Y3Cu2Ga7 (R-3m) | r2SCAN meta-GGA | real dielectric function ε1(633 nm): 2.1 | optical dielectric constant (imaginary part, 633 nm): 35
Ti2Rh2Sn (P4/mbm) | r2SCAN meta-GGA | real dielectric function ε1(633 nm): 6.1 | optical dielectric constant (imaginary part, 633 nm): 33
Sr (strontium) (P63/mmc) | r2SCAN meta-GGA | real dielectric function ε1(633 nm): -7.9 | optical dielectric constant (imaginary part, 633 nm): 7.7
BaMg2Si2 (P21/m) | r2SCAN meta-GGA | real dielectric function ε1(633 nm): 15 | optical dielectric constant (imaginary part, 633 nm): 16
TmAu4 (I4/m) | r2SCAN meta-GGA | real dielectric function ε1(633 nm): -4.8 | optical dielectric constant (imaginary part, 633 nm): 23
LaSc5Zn4 (P4/mmm) | r2SCAN meta-GGA | real dielectric function ε1(633 nm): -2.9 | optical dielectric constant (imaginary part, 633 nm): 19
Sc4RhGe8 (Pmm2) | r2SCAN meta-GGA | real dielectric function ε1(633 nm): 1.2 | optical dielectric constant (imaginary part, 633 nm): 21
CaPdPtIn5 (Imm2) | r2SCAN meta-GGA | real dielectric function ε1(633 nm): -12 | optical dielectric constant (imaginary part, 633 nm): 22
CaCu10In (Pmmm) | r2SCAN meta-GGA | real dielectric function ε1(633 nm): -13 | optical dielectric constant (imaginary part, 633 nm): 12
Sc4PS3 (Cmmm) | r2SCAN meta-GGA | real dielectric function ε1(633 nm): -1.8 | optical dielectric constant (imaginary part, 633 nm): 2.1
ScZr3Ir4 (Pmmm) | r2SCAN meta-GGA | real dielectric function ε1(633 nm): 0.87 | optical dielectric constant (imaginary part, 633 nm): 22
SrNbO3 (I4/mcm) | r2SCAN meta-GGA | real dielectric function ε1(633 nm): -1.4 | optical dielectric constant (imaginary part, 633 nm): 0.44
NaCl-type neodymium monoselenide | r²SCAN+rVV10 | real dielectric function ε1(633 nm): -5.0 | optical dielectric constant (imaginary part, 633 nm): 1.6